ordered Mg₀.₁₂₅Zn₀.₈₇₅Se (No. 5)
functional: DFT (r2SCAN)
ΔE_f: -0.92 eV atom⁻¹

BaSrCaWO₆ (No. 8)
functional: hybrid DFT (HSE06)
calculated bandgap energy: 4.52 eV

hexagonal Sb2Te (P-3m1), (01-13) surface
functional: r2SCAN+rVV10
surface formation energy: 0.46 J/m²

scheelite-type PrVO₄
functional: first-order quasi-harmonic phonons in HSE06 (with r2SCAN's k-mesh correction)
mean atomic volume at 300 K from the HSE06 hybrid functional with lattice vibrations included: 13.20 Å3/atom
proportion of the positive thermal expansion contribution cancelled by negative-Grüneisen phonons at 300 K in HSE06: 0.00 %

CaTi₂N₃ (No. 164), spin-orbit: if heavy
functional: anisotropic Eliashberg theory in r2SCAN
r2SCAN superconducting critical temperature from the anisotropic Eliashberg equations with any spin–orbit coupling (SOC) correction applied: 11.4 K

β-TaON
functional: rev-vdW-DF2
ρ: 10.88 g/cm3
energy relative to competing phases: -76 meV/atom

Mg₁₄CdZnO₁₆ (No. 123)
functional: AMSET without the carriers' screening of phonons (r2SCAN's bands fitted to HSE06's, with spin-orbit coupling)
μ_e (AMSET, 900 K): 12 cm²/(V s)
AMSET-calculated power factor (PF) at 900 K, maximised over electron concentration: 2.0 μW/(cm K²)
n-type Seebeck coefficient S (10¹⁹ cm⁻³, 900 K, AMSET): -274 uV/K
maximum figure of merit zT under electron doping at 900 K using an assumed lattice thermal conductivity: 0.15
μ_e (AMSET, 900 K, second-best axis): 11 cm²/(V s)
electron POP scattering rate at 900 K (undoped crystal): 405.7 per ps

Ni₃ZnSi₂ (No. 1)
functional: DFT (r2SCAN)
magnetic moment per atom: 0.00 μB/atom

Pt₂Si₃ (No. 194)
functional: DFT (r2SCAN)
current spin polarization (I_maj − I_min)/(I_maj + I_min): 0.00 %
smallest principal plasma frequency: 4.81 eV
maximum directional plasma frequency ω_p,max: 6.52 eV
ρλ figure of merit: 13.5 10⁻¹⁶ Ω m²
best-axis ρλ product: 11.5 10⁻¹⁶ Ω m²
worst-axis ρλ product: 20.6 10⁻¹⁶ Ω m²

Ag₂CdZn₃In₂S₈ (No. 1)
functional: DFT (r2SCAN)
ρ: 4.63 g/cm3
energy relative to competing phases: 13 meV/atom
cohesive energy (E_coh): 3.22 eV atom⁻¹

Hg₂GeSiSb₄ (No. 82)
functional: DFT (r2SCAN)
width of the spectral range with hyperbolic behavior: 0.00 eV
chroma √(a*² + b*²): 4
CIE L*: 73
a* (CIE 1976 L*a*b*): -2
CIELAB yellow-blue coordinate b*: -3
α_sol (flat surface): 53 %

LaHfPd₆(331) slab (No. 225)
functional: DFT (r2SCAN)
surface formation energy: 1.64 J/m²

CaSO₃ (No. 62)
functional: r2SCAN, harmonic
frequency of the lowest-lying optic mode at the Brillouin-zone centre (r²SCAN, imaginary taken as negative): -16 1/cm
frequency of the top phonon branch at Γ at the r2SCAN level, ignoring LO-TO splitting: 1007 1/cm
minimum r2SCAN phonon frequency at cell-doubling zone-boundary points (negative if imaginary): 41 1/cm
largest imaginary phonon frequency (r2SCAN, given as negative, 0 if none): -16 1/cm
max. phonon freq. (r2SCAN): 1019 1/cm

MgZnPtO₄ (No. 91)
functional: DFT (r2SCAN)
atomic volume: 11.0 Å3/atom

Lu3CuO6 (P-1)
functional: hybrid DFT (HSE06)
magnetic moment per atom: 0.00 μB/atom

A15 Zr₃Au(111) slab (No. 223)
functional: r2SCAN+rVV10
work function Φ: 3.50 eV